{"formula": "MnSbTe3", "sg": "Pnma", "xc": "r2SCAN+rVV10", "manganese site moment [μ_B]": 4.04, "antimony site moment [μ_B]": 0.05}
{"formula": "RhPd4Au", "sg": "C2/m", "xc": "r2SCAN meta-GGA", "rhodium site moment [μ_B]": 1.24, "gold site moment [μ_B]": 0.08}
{"formula": "AcMnTeO6", "sg": "Cc", "xc": "r2SCAN+U", "manganese site moment [μ_B]": 3.36}
{"formula": "EuGd4N5", "sg": "I4/mmm", "xc": "r2SCAN meta-GGA", "europium site moment [μ_B]": 6.20}
{"formula": "CoRh7", "sg": "Fm-3m", "xc": "r2SCAN meta-GGA", "cobalt site moment [μ_B]": 2.33}
{"formula": "K2AmP4O12", "sg": "I-4", "xc": "r2SCAN meta-GGA", "americium site moment [μ_B]": 6.31}
{"formula": "Ta4VMn5", "sg": "P4/mmm", "xc": "r2SCAN meta-GGA", "vanadium site moment [μ_B]": -1.89}
{"formula": "UOI3", "sg": "C2/m", "xc": "r2SCAN+rVV10", "oxygen site moment [μ_B]": 0.00}
{"formula": "MnCu6Zn5", "sg": "Immm", "xc": "r2SCAN meta-GGA", "manganese site moment [μ_B]": 3.93}
{"formula": "Ag3MoBr6Cl2", "sg": "C2/m", "xc": "r2SCAN+U+rVV10", "molybdenum site moment [μ_B]": 2.23, "chlorine site moment [μ_B]": -0.15}
{"formula": "Co6NiRh", "sg": "Amm2", "xc": "r2SCAN meta-GGA", "nickel site moment [μ_B]": 0.83, "rhodium site moment [μ_B]": 0.88}
{"formula": "Rb3CaPu2S6", "sg": "C2/m", "xc": "r2SCAN+rVV10", "plutonium site moment [μ_B]": 4.40}
{"formula": "PuTcF7", "sg": "P21", "xc": "r2SCAN meta-GGA", "plutonium site moment [μ_B]": 4.32, "technetium site moment [μ_B]": -1.67}
{"formula": "FeCoIr2", "sg": "I-4m2", "xc": "r2SCAN meta-GGA", "iron site moment [μ_B]": 3.02, "cobalt site moment [μ_B]": 1.78}
{"formula": "Y6AmO12", "sg": "R-3", "xc": "r2SCAN meta-GGA", "americium site moment [μ_B]": 3.27}
{"formula": "SrRh2Ir", "sg": "R-3m", "xc": "r2SCAN meta-GGA", "rhodium site moment [μ_B]": 0.05}
{"formula": "CsFe2PuCl8", "sg": "C2", "xc": "r2SCAN+U+rVV10", "iron site moment [μ_B]": 3.45, "plutonium site moment [μ_B]": -4.70}
{"formula": "Zr2V17", "sg": "R-3m", "xc": "r2SCAN meta-GGA", "zirconium site moment [μ_B]": -0.05}
{"formula": "Fe6PdPt3", "sg": "P21/m", "xc": "r2SCAN meta-GGA", "palladium site moment [μ_B]": 0.35}
{"formula": "RbSrCrO4", "sg": "P21/m", "xc": "r2SCAN+U", "chromium site moment [μ_B]": 0.76}
{"formula": "Cs3AcNp2Te6", "sg": "C2/m", "xc": "r2SCAN+rVV10", "neptunium site moment [μ_B]": 3.87}
{"formula": "GdTi6Sn4", "sg": "R-3m", "xc": "r2SCAN meta-GGA", "gadolinium site moment [μ_B]": 7.15, "titanium site moment [μ_B]": -0.90}
{"formula": "Y2Sc4Ge3O2", "sg": "I4/mmm", "xc": "r2SCAN meta-GGA", "yttrium site moment [μ_B]": 0.06, "scandium site moment [μ_B]": 0.05}
{"formula": "Sc6RhSb2", "sg": "P-62m", "xc": "r2SCAN meta-GGA", "rhodium site moment [μ_B]": 0.15}
{"formula": "Rb2KCeF6", "sg": "P21/c", "xc": "r2SCAN+U", "cerium site moment [μ_B]": 0.93}
{"formula": "CaReO4", "sg": "Pbcn", "xc": "r2SCAN meta-GGA", "rhenium site moment [μ_B]": 0.39}
{"formula": "Rb2LiCmCl6", "sg": "Fm-3m", "xc": "r2SCAN+rVV10", "μ_Cm [μ_B]": 6.64}
{"formula": "KU(PO4)2", "sg": "R-3", "xc": "r2SCAN+U", "uranium site moment [μ_B]": 0.92}
{"formula": "CoIrCl6", "sg": "P1", "xc": "r2SCAN+U+rVV10", "cobalt site moment [μ_B]": 2.63, "iridium site moment [μ_B]": -0.44}
{"formula": "FeRh4Si2", "sg": "R-3m", "xc": "r2SCAN meta-GGA", "iron site moment [μ_B]": 3.29}
{"formula": "Sr5ZnGa2", "sg": "I4/mcm", "xc": "r2SCAN meta-GGA", "zinc site moment [μ_B]": 0.33}
{"formula": "UCo3B2", "sg": "P6/mmm", "xc": "r2SCAN meta-GGA", "uranium site moment [μ_B]": 1.69, "cobalt site moment [μ_B]": -0.12}